La2PdPt3P4 (space group P-4m2) by r²SCAN → ε2^inter(0.5 eV) 35, ε2^inter(0.75 eV) 31, ε2^inter(1 eV) 29, ε2^inter(1.25 eV) 22, ε2^inter(1.5 eV) 15, ε2^inter(2 eV) 14
BaCo6As4 (space group I4/mmm) by r²SCAN → ε2^inter(3 eV) 9.0, ε2^inter(5 eV) 7.3
IrO2 (space group Pa-3) by r²SCAN → ε2^inter(3 eV) 3.1, ε2^inter(5 eV) 5.4
Mg2NiPt (space group I4/mmm) by r²SCAN → ε2^inter(3 eV) 9.3, ε2^inter(5 eV) 5.0
SrCuBi2 (space group P4/nmm) by r2SCAN+rVV10 → ε2^inter(3 eV) 13, ε2^inter(5 eV) 6.7
Hf2ZrPt2 (space group P4/mbm) by r²SCAN → ε2^inter(0.5 eV) 78, ε2^inter(0.75 eV) 56, ε2^inter(1 eV) 47, ε2^inter(1.25 eV) 44, ε2^inter(1.5 eV) 35, ε2^inter(2 eV) 22
BaPd4CuSb2 (space group R-3m) by r²SCAN → ε2^inter(3 eV) 7.7, ε2^inter(5 eV) 6.1
Zr6AgIn (space group Pm-3) by r²SCAN → ε2^inter(0.5 eV) 80, ε2^inter(0.75 eV) 82, ε2^inter(1 eV) 57, ε2^inter(1.25 eV) 49, ε2^inter(1.5 eV) 39, ε2^inter(2 eV) 20
CaScAg6 (space group C2/m) by r²SCAN → ε2^inter(3 eV) 8.3, ε2^inter(5 eV) 5.7
Ag3ScSb3Se8 (space group R-3m) by r²SCAN → ε2^inter(0.5 eV) 8.2, ε2^inter(0.75 eV) 2.2, ε2^inter(1 eV) 3.0, ε2^inter(1.25 eV) 7.1, ε2^inter(1.5 eV) 14, ε2^inter(2 eV) 16
Li3Sn2 (space group P2_1/m) by r²SCAN → ε2^inter(0.5 eV) 24, ε2^inter(0.75 eV) 30, ε2^inter(1 eV) 27, ε2^inter(1.25 eV) 19, ε2^inter(1.5 eV) 22, ε2^inter(2 eV) 18
Mg14GaAl (space group P-6m2) by r²SCAN → ε2^inter(0.5 eV) 157, ε2^inter(0.75 eV) 149, ε2^inter(1 eV) 66, ε2^inter(1.25 eV) 51, ε2^inter(1.5 eV) 33, ε2^inter(2 eV) 12
Sc2MoRu5B2 (space group P4/mbm) by r²SCAN → ε2^inter(0.5 eV) 32, ε2^inter(0.75 eV) 35, ε2^inter(1 eV) 28, ε2^inter(1.25 eV) 23, ε2^inter(1.5 eV) 24, ε2^inter(2 eV) 32
La4PdAl (space group P2_1/m) by r²SCAN → ε2^inter(3 eV) 10, ε2^inter(5 eV) 5.5
CaLa2Mg (space group Immm) by r²SCAN → ε2^inter(3 eV) 6.6, ε2^inter(5 eV) 2.9
Y2RhAs2 (space group P6_3/mmc) by r²SCAN → ε2^inter(0.5 eV) 23, ε2^inter(0.75 eV) 22, ε2^inter(1 eV) 26, ε2^inter(1.25 eV) 19, ε2^inter(1.5 eV) 17, ε2^inter(2 eV) 8.6
BaSr3Zn8 (space group P3m1) by r²SCAN → ε2^inter(0.5 eV) 63, ε2^inter(0.75 eV) 46, ε2^inter(1 eV) 42, ε2^inter(1.25 eV) 36, ε2^inter(1.5 eV) 24, ε2^inter(2 eV) 21
SrB6 (space group Pm-3m) by r²SCAN → ε2^inter(0.5 eV) 0.00, ε2^inter(0.75 eV) 0.00, ε2^inter(1 eV) 0.01, ε2^inter(1.25 eV) 0.02, ε2^inter(1.5 eV) 0.03, ε2^inter(2 eV) 0.20
Mn3Rh4Sb (space group I4/mmm) by r²SCAN → ε2^inter(0.5 eV) 30, ε2^inter(0.75 eV) 40, ε2^inter(1 eV) 34, ε2^inter(1.25 eV) 28, ε2^inter(1.5 eV) 24, ε2^inter(2 eV) 20
La2Cu2Ag (space group Cmmm) by r²SCAN → ε2^inter(3 eV) 8.4, ε2^inter(5 eV) 5.5
CaPd5Si2 (space group Immm) by r²SCAN → ε2^inter(0.5 eV) 46, ε2^inter(0.75 eV) 46, ε2^inter(1 eV) 37, ε2^inter(1.25 eV) 28, ε2^inter(1.5 eV) 26, ε2^inter(2 eV) 16
Mg2Ag3Zn (space group Cmmm) by r²SCAN → ε2^inter(3 eV) 7.0, ε2^inter(5 eV) 2.3
Hf2Zn3Al (space group P6_3/mmc) by r²SCAN → ε2^inter(0.5 eV) 57, ε2^inter(0.75 eV) 52, ε2^inter(1 eV) 35, ε2^inter(1.25 eV) 27, ε2^inter(1.5 eV) 24, ε2^inter(2 eV) 18
Mg14AlSi (space group P-6m2) by r²SCAN → ε2^inter(0.5 eV) 178, ε2^inter(0.75 eV) 105, ε2^inter(1 eV) 77, ε2^inter(1.25 eV) 53, ε2^inter(1.5 eV) 38, ε2^inter(2 eV) 16
Ca2Zn3AlGe4 (space group P-4m2) by r²SCAN → ε2^inter(0.5 eV) 20, ε2^inter(0.75 eV) 14, ε2^inter(1 eV) 11, ε2^inter(1.25 eV) 11, ε2^inter(1.5 eV) 11, ε2^inter(2 eV) 21
YbAg (space group Pm-3m) by r²SCAN → ε2^inter(0.5 eV) 96, ε2^inter(0.75 eV) 53, ε2^inter(1 eV) 15, ε2^inter(1.25 eV) 11, ε2^inter(1.5 eV) 7.7, ε2^inter(2 eV) 7.8
CaAu3InAl (space group C2/c) by r²SCAN → ε2^inter(3 eV) 7.9, ε2^inter(5 eV) 4.0
LaScZn2 (space group P4/mmm) by r²SCAN → ε2^inter(3 eV) 9.0, ε2^inter(5 eV) 7.2
CaMgAg4 (space group F-43m) by r²SCAN → ε2^inter(3 eV) 5.1, ε2^inter(5 eV) 2.3
La2IrZn7 (space group P-4m2) by r²SCAN → ε2^inter(0.5 eV) 118, ε2^inter(0.75 eV) 67, ε2^inter(1 eV) 43, ε2^inter(1.25 eV) 31, ε2^inter(1.5 eV) 23, ε2^inter(2 eV) 15
Y3Ni7B2 (space group R-3m) by r²SCAN → ε2^inter(3 eV) 13, ε2^inter(5 eV) 7.3
Y3NiHg2In3 (space group P-62m) by r²SCAN → ε2^inter(3 eV) 19, ε2^inter(5 eV) 7.6